Computed values

HfNb2 [P-6m2] / rev-vdW-DF2 / mean density of states in a window of roughly ±0.2 eV centred on EF: 1.201 states/eV per atom / Fermi-surface average of vF: 3.265 10⁵ m/s / elastic stiffness coefficient c11: 208.0 GPa / elastic stiffness coefficient c12: 125.5 GPa / elastic stiffness coefficient c13: 87.01 GPa / elastic stiffness coefficient c33: 283.7 GPa
Ti2MoIr [Fm-3m] / vdW-DF2 / mean density of states in a window of roughly ±0.2 eV centred on EF: 0.848 states/eV per atom / Fermi-surface average of vF: 3.882 10⁵ m/s
VPtGe [P21/m] / HSE06 / mean density of states in a window of roughly ±0.2 eV centred on EF: 0.327 states/eV per atom / polycrystalline shear modulus in the Voigt-Reuss-Hill approximation: 90.75 GPa / E_VRH: 238.0 GPa / ν (Hill average): 0.311 / longitudinal wave velocity of the polycrystalline aggregate: 5.184 km/s / transverse elastic wave velocity in the polycrystal: 2.712 km/s
ordered Mg0.5Zn0.5Sr [P4/mmm] / LDA / mean density of states in a window of roughly ±0.2 eV centred on EF: 0.703 states/eV per atom / Fermi-surface average of vF: 4.051 10⁵ m/s
La2ScGe2 [Immm] / mBEEF / mean density of states in a window of roughly ±0.2 eV centred on EF: 0.876 states/eV per atom
TiCr2CN2 [P3m1] / HSE06 (remark: doubtful: the cells may be in different spin or electronic states, so their differences needn't come from the stated change) / mean density of states in a window of roughly ±0.2 eV centred on EF: 0.066 states/eV per atom
NbTi3Si4 [Pmm2] / HSE06 / mean density of states in a window of roughly ±0.2 eV centred on EF: 0.356 states/eV per atom
1T-VSe2 [P-3m1] / rVV10 / mean density of states in a window of roughly ±0.2 eV centred on EF: 0.537 states/eV per atom / Fermi-surface average of vF: 2.814 10⁵ m/s / degree of spin polarisation around EF: 7.11 % / largest local magnetic moment (spin contribution): 0.833 μB
CaAg2Ge2 [I4/mmm], under uniaxial strain of -1% in the [110] direction / OFR2 / mean density of states in a window of roughly ±0.2 eV centred on EF: 0.293 states/eV per atom / strain energy: 0.435 meV per atom / stress along the uniaxial loading direction (positive for tension): -0.729 GPa
MgTaPt2 [P4/mmm] / r2SCAN+SOC / mean density of states in a window of roughly ±0.2 eV centred on EF: 0.378 states/eV per atom
ZrCr2Mn [F-43m], in the unit cell of TiCr2Mn / BEEF-vdW / mean density of states in a window of roughly ±0.2 eV centred on EF: 0.683 states/eV per atom / Fermi-surface average of vF: 4.028 10⁵ m/s / largest local magnetic moment (spin contribution): 0.001 μB
TaNi2Si2 [I4/mmm] / HSE06 / mean density of states in a window of roughly ±0.2 eV centred on EF: 0.262 states/eV per atom / polycrystalline shear modulus in the Voigt-Reuss-Hill approximation: 93.89 GPa / E_VRH: 246.7 GPa / elastic stiffness coefficient c11: 300.7 GPa / elastic stiffness coefficient c12: 181.2 GPa / elastic stiffness coefficient c13: 170.1 GPa